Nb3SeIBr3Cl3 in P3m1 by r2SCAN with spin–orbit coupling => valence spin splitting 13 meV, valence spin splitting coefficient α 0.06 eV Å, conduction spin splitting 0.00 meV
orthorhombic InBa₃Sb₃ in Cmce, orthorhombic by r2SCAN with spin–orbit coupling => valence spin splitting 0.00 meV, valence spin splitting coefficient α 0.00 eV Å, conduction spin splitting 0.00 meV, conduction spin splitting coefficient α 0.00 eV Å
triclinic C₁₆H₁₂AgClN₂O₄S in P1̄, triclinic by r2SCAN with spin–orbit coupling => valence spin splitting 0.00 meV, valence spin splitting coefficient α 0.00 eV Å, conduction spin splitting 0.00 meV, conduction spin splitting coefficient α 0.00 eV Å
KZn2(BO3)Br2 in R32 by r2SCAN with spin–orbit coupling => valence spin splitting 1 meV, conduction spin splitting 0.00 meV
monoclinic AgTeO₃ in P2₁/m, monoclinic by r2SCAN with spin–orbit coupling => valence spin splitting 0.00 meV, valence spin splitting coefficient α 0.00 eV Å, conduction spin splitting 0.00 meV, conduction spin splitting coefficient α 0.00 eV Å
triclinic Ba₃P₄O₁₃ (barium tetrapolyphosphate) in P1, triclinic by r2SCAN with spin–orbit coupling => valence spin splitting 3 meV, conduction spin splitting 0.00 meV
orthorhombic C₅H₇Cl₂N₅ in Pnma, orthorhombic by r2SCAN with spin–orbit coupling => valence spin splitting 0.00 meV, valence spin splitting coefficient α 0.00 eV Å, conduction spin splitting 0.00 meV, conduction spin splitting coefficient α 0.00 eV Å
Sn2Se3S in P-1 by r2SCAN with spin–orbit coupling => valence spin splitting 0.00 meV, valence spin splitting coefficient α 0.00 eV Å, conduction spin splitting 0.00 meV, conduction spin splitting coefficient α 0.00 eV Å